formula, space group, case, method, remark, result
barium selenide Ba4Se3, #166, -, r2SCAN+rVV10, -, electronic DOS at the Fermi energy 0.26 per eV per atom
silver magnesium aluminum selenide AgMg2AlSe4, #121, V_Al, DFT-HSE06, further charges may be stable, acceptor ionization energy (0/-) 1.32 eV; (0/-) CTL below the CBM 1.59 eV
magnesium iridium boride MgIrB4, #55, 193Ir Mössbauer parameters, DFT-r2SCAN, -, quadrupole splitting (QS) at the Ir site 1.33 mm/s; electric field gradient (EFG) Vzz at iridium nuclei 8.46 ×10²¹ V/m²; Ir quadrupolar asymmetry parameter ηQ 0.35
Sc6FeIr5, Immm, -, DFT-r2SCAN, -, absolute value of the spin moment μS at the Fe site (SOC included) 2.42 μ_B
cation-ordered rock-salt Li3NbO4, -, "Cl_O, site 24g at 0.12 0.12 0.64", r2SCAN with HSE06 band edges, -, donor ionization energy (+/0) 0.93 eV; (0/-) CTL below the CBM 0.62 eV
V-W-Ru compound V5WRu4, #123, -, r2SCAN + SOC, -, anisotropy constant K 0.025 MJ/m³; anisotropy energy E_ani 0.0072 meV per magnetic atom
lead bismuth telluride PbBi6Te10, #166, -, r2SCAN+rVV10, without LO-TO splitting, ω_max(Γ) 145 1/cm
Sc-Al-Sn compound Sc5AlSn3, #193, -, DFT-r2SCAN, -, elastic tensor component C11 139 GPa; elastic tensor component C12 57.1 GPa; elastic tensor component C13 41.8 GPa; elastic tensor component C33 131 GPa; elastic tensor component C44 44.8 GPa
manganese gold telluride MnAu3Te4, #215, 197Au Mössbauer parameters, r2SCAN+rVV10, -, quadrupole splitting (QS) at the Au site -0.29 mm/s; electric field gradient (EFG) Vzz at gold nuclei -2.73 ×10²¹ V/m²; Au quadrupolar asymmetry parameter ηQ 0.00
amorphous Sc0.8Er0.2O1.5 on Si, -, -, DFT-r2SCAN, a learned potential made the glass; this method failed its lab check, gate dielectric density 4.803 g/cm³; high-frequency dielectric constant of the insulator 4.082
Zn4O(AsO4)2, #14, "Mo_As, site 4e at 0.34 0.5 0.73, in the growth that favours it most", r2SCAN with HSE06 band edges, further charges may be stable, defect formation energy E^f for a mid-gap Fermi level -0.15 eV
rubidium hafnium fluoride RbHfF5, #64, "Nb_Hf, in the growth that favours it most", r2SCAN with HSE06 band edges, -, defect formation energy E^f for a mid-gap Fermi level -0.57 eV
Ba3CaAg4, P4/mmm, -, DFT-r2SCAN, -, lowest plasmon energy 6.64 eV
Ca3WO6, P21/c, "interstitial Ca, in the growth that favours it most", r2SCAN with HSE06 band edges, further charges may be stable, defect formation energy E^f for a mid-gap Fermi level 0.97 eV
rhombohedral perovskite LaAlO3, -, Ca_La–Ca_La center, DFT-HSE06, the host may rearrange around Ca_La–Ca_La(0), total spin moment for q = 0 0 μ_B
Ga2Te3, Cc, "Mn on Ga's site, site 4a at 0 0.09 0, in the growth that favours it most", r2SCAN+rVV10 with HSE06 band edges, further charges may be stable, formation energy E_f of the defect with charge 0 for a Fermi level at the top of the valence band 0.78 eV; formation energy E_f of the defect with charge -1 for a Fermi level at the top of the valence band 0.78 eV
Ga0.8125In0.1875N–Al0.9375In0.0625N heterointerface (substrate: Al0.0625Ga0.9375N(0001)), -, -, HSE06 + SOC, this method failed a lab check: barrier for holes, hole barrier from the first layer into the second layer 0.715 eV
tantalum nickel selenide Ta2NiSe7, #12, mobile electrons, HSE06 + SOC, -, Seebeck coefficient α for a doping density of 1e+19/cm³ at 600 K -3 μV K⁻¹
Co-Ir compound Co4Ir, #87, -, DFT-r2SCAN, -, b* value 3; colour coordinate C* (CIELAB) 3
Ni(CO3)(O2), P1, -, r2SCAN+U+rVV10, -, total magnetic moment per atom 0.0 μB/atom
ZnNiP4O12, C2/c, at 300 K, r2SCAN+U, -, phonon frequency below which 90% of the heat is carried 185 1/cm
Mo-Pt-Ag compound MoPt6Ag, #123, -, DFT-r2SCAN, -, electric field gradient (EFG) Vzz at molybdenum nuclei 1.29 ×10²¹ V/m²; magnitude of the Mo quadrupole coupling constant 0.685 MHz; highest Mo NQR frequency 0.205 MHz
Sm-Mg-Pt compound SmMgPt, #189, "neutral V_Sm, Sm-rich", DFT-r2SCAN, ends as Mg on Sm's site beside a vacancy of Mg, E_form 2.3 eV
film of orthorhombic PbBr2(001) on rhombohedral In6WO12(0001), -, -, r2SCAN+rVV10 with HSE06 band edges, this method missed its lab check, electron barrier from the substrate into the film 0.59 eV